Computed values

compound  space group  system  method  result
orthorhombic W$_{2}$MoO$_{9}$  Cmmm, #65  +1.5% (100) biaxial strain  GGA-PBEsol  longest O–neighbour distance in the first coordination sphere 1.924 Å; strain component in the direction normal to (100) -0.441 %
orthorhombic calcium iridate  Cmcm, #63  +0.8% (001) biaxial strain  GGA-PBEsol  longest O–neighbour distance in the first coordination sphere 2.042 Å; strain component in the direction normal to (001) -0.474 %
orthorhombic BeCo$_{2}$O$_{3}$  Imm2, #44  -2% (001) biaxial strain  GGA-PBE  longest O–neighbour distance in the first coordination sphere 1.694 Å; strain component in the direction normal to (001) 2.778 %
monoclinic YScTa$_{2}$O$_{8}$  P2, #3  +1.5% (010) biaxial strain  r²SCAN  longest O–neighbour distance in the first coordination sphere 2.346 Å; strain component in the direction normal to (010) -1.405 %
orthorhombic TaSbO$_{5}$  Amm2, #38  -2.4% axial strain in the [010] direction  GGA-PBEsol  longest O–neighbour distance in the first coordination sphere 2.223 Å; average lateral strain 0.617 %
monoclinic TaNbO$_{5}$  P2$_{1}$/m, #11  -3% (001) biaxial strain  GGA-PBEsol  longest O–neighbour distance in the first coordination sphere 2.266 Å; strain component in the direction normal to (001) 2.505 %
monoclinic CrPdOSe  Pm, #6  +3% axial strain in the [100] direction  DFT-LDA  longest O–neighbour distance in the first coordination sphere 2.026 Å; average lateral strain -0.658 %
VP2O7  P21/c  -2.4% biaxial strain in the (001) plane  GGA-PBEsol  longest O–neighbour distance in the first coordination sphere 1.604 Å; strain component in the direction normal to (001) 0.795 %
Rb2PbO3  Cmc21  -  GGA-PBE  longest O–neighbour distance in the first coordination sphere 2.230 Å
InGaAl₂O₆  No. 8  under biaxial strain of -3% in the (100) plane  GGA-PBE  longest O–neighbour distance in the first coordination sphere 2.237 Å; strain component in the direction normal to (100) 3.586 %
monoclinic Li$_{2}$GaAlO$_{4}$  C2/m, #12  +3% (001) biaxial strain  GGA-PBE  longest O–neighbour distance in the first coordination sphere 2.274 Å; strain component in the direction normal to (001) -1.883 %
orthorhombic Ge$_{2}$N$_{2}$O  Cmc2$_{1}$, #36  +0.5% (001) biaxial strain  GGA-PBEsol  longest O–neighbour distance in the first coordination sphere 1.770 Å; strain component in the direction normal to (001) -0.093 %
orthorhombic ordered Zr$_{0.25}$Hf$_{0.75}$O$_{2}$  Cmmm, #65  -  GGA-PBE  longest O–neighbour distance in the first coordination sphere 2.117 Å
orthorhombic BaSrRu$_{2}$O$_{6}$  Amm2, #38  -0.75% (100) biaxial strain  GGA-PBE  longest O–neighbour distance in the first coordination sphere 2.064 Å; strain component in the direction normal to (100) 0.446 %
HfZrO4  P21  -2.4% biaxial strain in the (001) plane  GGA-PBEsol  longest O–neighbour distance in the first coordination sphere 2.262 Å; strain component in the direction normal to (001) 2.525 %
monoclinic Ag$_{2}$GaAlO$_{4}$  C2/m, #12  at a pressure of 5 GPa  GGA-PBEsol  longest O–neighbour distance in the first coordination sphere 1.983 Å; change in cell volume -3.085 %
monoclinic ScGa$_{3}$O$_{6}$  Cm, #8  +3% (001) biaxial strain  GGA-PBEsol  longest O–neighbour distance in the first coordination sphere 2.188 Å; strain component in the direction normal to (001) -1.741 %
BaCaZr2O6  Imm2  -0.75% uniaxial strain along [100]  GGA-PBE  longest O–neighbour distance in the first coordination sphere 2.148 Å; average lateral strain 0.200 %
high-temperature clinoenstatite (magnesium metasilicate)  C2/c, #15  +1% (010) biaxial strain  GGA-PBE  longest O–neighbour distance in the first coordination sphere 1.695 Å; strain component in the direction normal to (010) -0.705 %
orthorhombic CrMnO$_{4}$  Cmmm, #65  at a pressure of 5 GPa  GGA-PBEsol  longest O–neighbour distance in the first coordination sphere 1.872 Å; change in cell volume -1.900 %
orthorhombic ordered Sn$_{0.5}$Si$_{0.5}$O$_{2}$  Pmma, #51  at a pressure of 4.5 GPa  r²SCAN  longest O–neighbour distance in the first coordination sphere 1.871 Å; change in cell volume -3.619 %
monoclinic ZrHfSiO$_{6}$  P2, #3  at a pressure of 2 GPa  GGA-PBEsol  longest O–neighbour distance in the first coordination sphere 1.939 Å; change in cell volume -2.370 %
Sn2GeSiO8  Cmm2  -  GGA-PBEsol  longest O–neighbour distance in the first coordination sphere 2.059 Å
orthorhombic zirconia  Pca2$_{1}$, #29  +3% (100) biaxial strain  GGA-PBE  longest O–neighbour distance in the first coordination sphere 2.334 Å; strain component in the direction normal to (100) -1.971 %